Calculated properties

model SiOCH: methylated a-SiO2, 2.8 Si-CH3 nm⁻², 1.4 OH nm⁻², reaction CCTBA → Co2(CO)5(C6H10)* + CO (CCTBA = dicobalt hexacarbonyl tert-butylacetylene), 1.45 nm² surface unit cell, gas-phase pressure of 10 Pa | transition-state theory on optB88-vdW//r2SCAN+rVV10 (remark: r2SCAN+rVV10 missed its lab check on sticking probabilities; from a constrained structure, not a true saddle; one patch of a glass that a learned potential made; the slab may have a lower form; with estimated vibrations) | log10(r_net / s⁻¹) per site at 150 °C, competing reactions neglected: -10.4 | log10(r_net / s⁻¹) per site at 250 °C, competing reactions neglected: -9.0 | log10(r_net / s⁻¹) per site at 350 °C, competing reactions neglected: -8.1 | log10(r_net / s⁻¹) per site at 450 °C, competing reactions neglected: -7.4
clean TiN(100) surface, reaction Ru(acac)2(CO)2 → C12H13O6Ru* + H* (by C-H scission, with the H going to the surface's N; Ru(acac)2(CO)2 = bis(acetylacetonato)dicarbonylruthenium) at a full inhibitor layer of aniline (bound by aniline → C6H6N* + ½ H2; 4.5 per nm²), 1.78 nm² surface unit cell, gas-phase pressure of 10 Pa | transition-state theory on r2SCAN+rVV10 (remark: not checked against measurements; from a constrained structure, not a true saddle; the final products' energy is unknown; with estimated vibrations) | log10(r_net / s⁻¹) per site at 150 °C, competing reactions neglected: -45.7 | log10(r_net / s⁻¹) per site at 250 °C, competing reactions neglected: -38.0 | log10(r_net / s⁻¹) per site at 350 °C, competing reactions neglected: -32.7